Computed values

## trigonal V2Se3Te in P3m1
PBE results
density of states within about 0.4 eV of the Fermi level: 0.617 states/eV per atom
spin polarisation near the Fermi level: -5.24 %
largest spin moment on one atom: 0.729 μB

## orthorhombic IrNi5Cu2Al8 in Cmmm, (001) plane strained biaxially by +1%
PBEsol results
density of states within about 0.4 eV of the Fermi level: 0.362 states/eV per atom
energy relative to the unstrained cell: 2.464 meV/atom
mean in-plane stress, positive in tension: 3.125 GPa

## monoclinic Nb2W2Se7Te in Cm
r2SCAN+rVV10 results
remark: doubtful
density of states within about 0.4 eV of the Fermi level: 0.429 states/eV per atom

## orthorhombic Ir3Co in Cmmm, (001) plane strained biaxially by +0.75%
PW91 results
density of states within about 0.4 eV of the Fermi level: 1.184 states/eV per atom
largest spin moment on one atom: 1.387 μB

## orthorhombic MnSnO2Br2 in Pmm2
vdW-DF-cx results
density of states within about 0.4 eV of the Fermi level: 0.323 states/eV per atom
largest spin moment on one atom: 4.259 μB

## spinel MnTi2O4, +1% axial strain in the [110] direction
TPSS results
density of states within about 0.4 eV of the Fermi level: 0.499 states/eV per atom
spin polarisation near the Fermi level: -48.99 %
largest spin moment on one atom: 4.173 μB

## trigonal Zr2SSe2Te in P3m1, +1% axial strain in the [1-100] direction
PBE+D3(BJ) results
density of states within about 0.4 eV of the Fermi level: 0.458 states/eV per atom
energy relative to the unstrained cell: 0.524 meV/atom
uniaxial stress, positive in tension: 0.739 GPa

## CaTi2S4 in Imma
LDA results
density of states within about 0.4 eV of the Fermi level: 0.819 states/eV per atom
largest spin moment on one atom: 0.000 μB

## orthorhombic Hf2NbTi5Si8 in Pmm2
r2SCAN+SOC results
density of states within about 0.4 eV of the Fermi level: 0.521 states/eV per atom

## monoclinic ZrTaSi4 in P2
PBEsol+SOC results
density of states within about 0.4 eV of the Fermi level: 0.260 states/eV per atom

## trigonal TiMoS3Se in P3m1, under biaxial strain of +1.5% in the (0001) plane, other dimensions fixed
GFN1-xTB (tight binding) results
remark: doubtful: it relaxed to a cell whose proportions differ from the given one's by over 8%
density of states within about 0.4 eV of the Fermi level: 0.524 states/eV per atom
energy relative to the unstrained cell: 4.316 meV/atom
mean in-plane stress, positive in tension: 2.443 GPa

## monoclinic Mg10TlIn in C2, (001) plane strained biaxially by -3.6%
revTPSS results
density of states within about 0.4 eV of the Fermi level: 0.385 states/eV per atom

## trigonal VMoSe3Te in P3m1
LDA results
density of states within about 0.4 eV of the Fermi level: 0.368 states/eV per atom
spin polarisation near the Fermi level: -20.02 %
largest spin moment on one atom: 0.769 μB

## hexagonal Na8InHg3Pb4 in P-6m2
PBEsol+D3(BJ) results
density of states within about 0.4 eV of the Fermi level: 0.302 states/eV per atom

## orthorhombic Sn3SiSe8 in Immm
LDA results
density of states within about 0.4 eV of the Fermi level: 0.412 states/eV per atom

## orthorhombic Ca2In in Pnma, (001) plane strained biaxially by +2%
PBE+D3(BJ) results
density of states within about 0.4 eV of the Fermi level: 0.786 states/eV per atom

## alpha-zirconium monosilicide
PBE results
density of states within about 0.4 eV of the Fermi level: 0.324 states/eV per atom

## tetragonal Mo2Ga5 in P4/mbm, +3.6% shear deformation between [100] and [001]
optB88-vdW results
density of states within about 0.4 eV of the Fermi level: 0.497 states/eV per atom

## monoclinic Nb3WO8 in C2/m, -0.75% axial strain in the [010] direction
PBEsol results
remark: doubtful: the average over energy may be far from the value at the Fermi level itself, and can even change the other way
density of states within about 0.4 eV of the Fermi level: 0.436 states/eV per atom

## hexagonal Ti3C2Si in P63/mmc, +1% axial strain in the [1-100] direction
TPSS results
density of states within about 0.4 eV of the Fermi level: 0.307 states/eV per atom

## Ba3TaHf2O9 in P4/mmm
LDA results
density of states within about 0.4 eV of the Fermi level: 0.146 states/eV per atom

## trigonal NbW2Mo3C6 in P3m1
RPBE results
density of states within about 0.4 eV of the Fermi level: 0.288 states/eV per atom

## Mn3GaN in P4/mmm, +3% biaxial strain in the (001) plane
PBE results
remark: not the ground state; doubtful: the cells may be in different spin or electronic states, so their differences needn't come from the stated change
density of states within about 0.4 eV of the Fermi level: 0.901 states/eV per atom
largest spin moment on one atom: 2.154 μB
measured: unstrained Mn3GaN (cubic, Pm-3m): ordered moment = 2.34 μB (for Mn, 4.2 K)

## trigonal PbSiCSn in P3m1, constrained to the GeSiCSn lattice
rev-vdW-DF2 results
density of states within about 0.4 eV of the Fermi level: 0.364 states/eV per atom